MoWSSe₃ (space group Pmc2₁) was studied in r²SCAN, where its orientationally averaged effective hole mass (harmonic average) equals 0.893 m_e.
A sheet of AsSeCl (space group C2/m) (1 layer) was studied in r²SCAN, where its orientationally averaged effective hole mass (harmonic average) equals 0.769 m_e.